Computed values

PBE run on Ba4CaO15Zr5 [Cmmm], uniaxial strain ε = -2% along [001] finished: calculated minimum vertical band gap = 3.324 eV